Computed values

The reaction O(surface) + 1/2 S2(g) → S(surface) + 1/2 O2(g) on initially bare anatase TiO2(101), after replacing 7.8 O per nm² by S (1.16 nm² cell) was studied in rev-vdW-DF2//r2SCAN+rVV10 (remark: not checked against measurements), where its mean differential reaction energy over the range from zero to this coverage equals 2.14 eV.
Within r2SCAN meta-GGA, InAs (F-43m) with Ge on 3.7% of the As sites (6.6×10²⁰ cm⁻³) (periodic array of neutral dopants, at the undoped r2SCAN+rVV10 lattice) (remark: not checked against measurements) is found to have an average linear lattice strain if the cell were allowed to relax of 0.021 %, a relative change in lattice parameter per unit dopant concentration of 0.32 Å^3 and a calculated change in Eg due only to the lattice strain from the dopants of -0.003 eV.
Within TASK on r2SCAN geometries, monoclinic β-Ga2O3 (C2/m) with 1.67% of the Ga atoms replaced by Hf (6.3×10²⁰ cm⁻³) (periodic neutral impurity centers, 6 O in the first coordination shell, pristine r2SCAN lattice vectors, non-SOC calculation) (remark: not checked against measurements) is found to have a zone-folding-corrected Fermi velocity ratio vF(doped)/vF(undoped band) of 0.99, a retained spectral weight (unfolded band, Fermi surface) of 99 %, a Hf band character at EF of 0.4 % and a replaced-atom character of the undoped band at the Fermi surface of 0.9 %.
Within HSE06 ΔSCF on r2SCAN+rVV10 geometries, an N atom (bonded to H and 2 C) of intact adsorbed imidazole on Si(100)-(2×1):Cl with Cl–Si–Si–Cl dimers (surface coverage 0.85 nm⁻²) (remark: a bond of the surface opens; less sure, as electrons probably drifted into a level that the hole pulls down) is found to have a N 1s core-electron binding energy (CEBE) from the adsorbate-free substrate's vacuum level on a scale anchored to one measured line of 407.54 eV.
aqueous Zr–N bond scission via acid hydrolysis with H3O⁺ in a Zr(OH)3-NH2 cluster representing the oxidized surface of zirconium nitride (3 additional explicit water molecules, 1 M etchant, hydrolysis) was studied in ωB97M-V/C-PCM//B3LYP-D4 (remark: this method missed its lab check; the change with temperature is unreliable; the metal has fewer neighbors than in many solids, so may react far more easily than its film; the metal may hold too few waters; ωB97M-V's barriers on metals are below measured ones), where its log10 of the Eyring rate constant per bond (s⁻¹) at 80 °C and 1 M etchant equals 2.2 and its log10 of the Eyring rate constant per bond (s⁻¹) at 160 °C and 1 M etchant equals 4.2.
Within r2SCAN meta-GGA, polar orthorhombic (Pca21) HfO2 with Mg on 3.12% of the cation sites and compensating vacancies on 1.56% of the O sites ((111) film, +3% biaxial strain, Hf31MgO63 SQS cell, homogeneous polarization switching via Pbcm with O crossing the cation planes) (remark: the same calculation in r2SCAN+rVV10 missed its lab check; real films switch at far lower fields) is found to have a theoretical intrinsic coercivity from the steepest slope of the polarization-reversal path, forward of 19.2 MV/cm and an Ec (intrinsic, max. path slope, backward) of 18.9 MV/cm.
gaseous SnCl2 was studied in ωB97M-V//PBE0-D3(BJ), where its spin multiplicity of the ground state equals 1.
polar orthorhombic (Pca21) HfO2 with Sr on 3.12% of the cation sites and compensating vacancies on 1.56% of the O sites ((001) film at -2% biaxial strain, one quasi-random Hf31SrO63 cell, lowest unconstrained path found for polarization reversal in 32 formula units) was studied in r2SCAN+rVV10, where its cell volume per cation at the saddle point equals 32.54 Å^3 and its calculated bandgap energy (at the transition state) equals 4.3 eV.
the gas-phase reaction Al(CH3CH(CH2)CH3)2(dmap) → Al(CH3CH(CH2)CH3)2 + dmap (dmap: 1-dimethylamino-2-propoxide) was studied in rev-vdW-DF2//PBE0-D3(BJ) (remark: not checked against measurements), where its ΔH_rxn at 298 K equals 504.7 kJ mol⁻¹.
Within r2SCAN meta-GGA, platinum interstitial in amorphous Pd78Cu6Si16 (relaxation started from the biggest holes in the network, averaged over sites) (remark: a learned potential made the glass) is found to have an atoms-in-molecules (AIM) charge on Pt in its relaxed site of -0.64 e, a Bader volume of Pt at its equilibrium site of 18.2 Å^3, a μ(Pt) at the equilibrium site of 0.0 μ_B and a nearest-neighbor distance of Pt in the relaxed structure of 2.38 angstrom.
O vacancy with added H near the amorphous HfO2/amorphous In3GaZn2O8 interface (d_int = 0.5 Å (in a-In3GaZn2O8, from interface #1)) was studied in HSE06 hybrid DFT (remark: one site in one model; the passivant doesn't stay bonded at the defect; this method missed its lab check), where its ε(+3/+1) − E_VBM, a-In3GaZn2O8 equals 1.63 eV.
An O atom (bonded to 2 In and 1 Zn; 3.15 Å from the defect) at an O vacancy (charge 0; the missing O was bonded to 1 In and 2 Zn; nearest metals Zn at 1.6 Å, In at 1.8 Å, Zn at 2.1 Å, Zn at 3.8 Å and In at 4.0 Å) in amorphous InGaZnO4 of low density (5.24 g/cm³) was studied in HSE06 on r2SCAN geometries (remark: such values missed their lab check; a learned potential made the glass), where its electric quadrupole coupling constant C_Q of the O-17 nucleus equals 6.64 MHz.
Within rev-vdW-DF2//PBE0-D3(BJ), the gas-phase reaction CH3CHNC(CH3)NC(CH2)CH3 → CH3CHNCNC(CH2)CH3 + CH3 (remark: not checked against measurements) is found to have a ΔH_rxn at 298 K of 310.1 kJ mol⁻¹.
Phosphorus replacing aluminum in CuAu-ordered GaAlAs2 (P-4m2) (alloy with ordered site occupancies) was studied in DD-RSH-CAM, where its highest stable defect charge state equals 2 e and its minimum stable charge q_min equals -1 e.
Mg on Zn's site next to a vacancy of Zn in wurtzite ZnO (P63mc) (charge -2, atom: O with 1 Mg at 1.88 Å and 2 Zn at 1.88 Å, 1.9 Å from the defect) was studied in r2SCAN meta-GGA, where its O Bader charge q (ground state) equals -1.36 e and its Δq_Bader(O) relative to the pristine bulk equals -0.09 e.
Within r2SCAN+rVV10, a surface Al atom (bonded to 6 Ni and 2 Al, and to N of the adsorbate; 0.3 Å above the adsorbate-free surface's top heavy atom; one of 2 alike) beside intact adsorbed Al(NMe2)3 on bare, unpassivated (110) NiAl (surface coverage 1.08 nm⁻²) is found to have a shortest Al–Ni bond length of 2.53 angstrom, a longest Al–Ni bond length of 2.81 angstrom, a shortest Al–Al bond length of 2.89 angstrom, a length of the longest aluminum–aluminum bond of 2.90 angstrom and a substrate–adsorbate bond distance d(Al–N) of 2.04 angstrom.
Within a collision-limit estimate on r2SCAN-D4//PBE0-D3(BJ), the gas-phase reaction [Sc(NH2)3]2 → 2 Sc(NH2)3 (remark: not checked against measurements) is found to have a log10 of an upper bound on the high-pressure rate constant in s⁻¹ at 200 °C of -9.2, a log10 of an upper bound on the high-pressure rate constant in s⁻¹ at 300 °C of -4.4 and a log10 of an upper bound on the high-pressure rate constant in s⁻¹ at 400 °C of -1.0.
The reaction O-H* + MoO2Br2 → O-MoO2Br* + HBr on amorphous MoO3 with 4.1 OH per nm² (a model of molybdenum's native oxide) (1.46 nm² cell, gas at 10 Pa) was studied in transition-state theory on r2SCAN+rVV10 (remark: this method missed its lab check on sticking probabilities; an upper limit; from a constrained structure, not a true saddle; one patch of a glass that a learned potential made; with estimated vibrations), where its Arrhenius parameter Ea for the rate constant from the adsorbed state at 250 °C equals 0.98 eV, its log10(A / s⁻¹) for the reaction from the adsorbed state at 250 °C equals 12.8, its common logarithm of the forward reaction rate coefficient (per second, from the adsorbed state) at 250 °C equals 3.4 and its log10 of the reaction probability per surface collision at 250 °C equals -6.1.
the aqueous cleavage of the Si-N bond of Si(SiH3)(NH2)2-NHSiH3 (a cluster model of silicon-rich nitride) by H3PO4 (3 further explicit waters, etchant at 1 mol/L, associative path) was studied in PBE0-D3(BJ)/SMD//B3LYP-D4 (remark: this method missed its lab check; the change with temperature is unreliable; probably overstates the barrier, as another protonated group would leave first; ωB97M-V's Si-N barriers are far below those from measured etch rates), where its log10 of the Eyring rate constant per bond (s⁻¹) at 80 °C and 1 M etchant equals 4.0 and its log10 of the Eyring rate constant per bond (s⁻¹) at 160 °C and 1 M etchant equals 5.3.
Within LAK on r2SCAN geometries, an O atom (bonded to 2 In and 1 Ga; 2.78 Å from the defect) at an O vacancy holding one H (charge -1; as H on metal; the missing O was bonded to 3 In; nearest metals In at 1.7 Å, In at 2.1 Å, In at 2.3 Å, Ga at 3.0 Å and Zn at 3.1 Å) in amorphous oxide with a metal composition of In:Ga:Zn = 4:2:3 (remark: such values missed their lab check; a learned potential made the glass; it may ionize in a larger cell; metals trap two of the electrons, and in HSE06 such forms are almost never as stable as charge +1) is found to have an electric quadrupole coupling constant C_Q of the O-17 nucleus of 4.45 MHz.
Within r2SCAN meta-GGA, wurtzite Al0.67Sc0.33N alloyed with La at 8.33% of the cation sites ((0001) thin film under -2% biaxial strain, one quasirandom Al28Sc16La4N48 supercell) (remark: the same calculation in r2SCAN+rVV10 missed its lab check) is found to have an electromechanical coupling coefficient k_t² of 10.1 %.
Within PW6B95-D3(BJ)//ωB97X-D3(BJ), the gas-phase oxidative addition Ir(EtCp) + H2 → IrH2(EtCp) (remark: the same calculation in ωB97M-V missed its lab check on transition metals' reaction enthalpies; strong spin-orbit coupling is left out) is found to have a heat of reaction ΔH at 298 K of -257.4 kJ mol⁻¹.
Within LAK ΔSCF on r2SCAN geometries, the nearest metal to an H on metal at interstitial H (charge -1) in amorphous oxide with a metal composition of In:Ga:Zn = 1:1:4 (remark: not checked against measurements; a learned potential made the glass; some sites include a lasting rearrangement of the glass; most sites probably have a lower form) is found to have a Ga 2p ΔBE spread (1σ over the 4 selected sites that are Ga) of 0.34 eV and a Zn 2p ΔBE spread (1σ over the 10 selected sites that are Zn) of 0.16 eV.
SrAg2Ge2 (I4/mmm) was studied in PBEsol + Boltzmann transport (remark: the same calculation in r2SCAN missed its lab check), where its electron-phonon resistivity at 295 K along [100] equals 15.2 micro-ohm cm, its electron-phonon resistivity at 295 K along [001] equals 8.08 micro-ohm cm and its ρph,avg at 295 K (average over directions) equals 11.7 micro-ohm cm.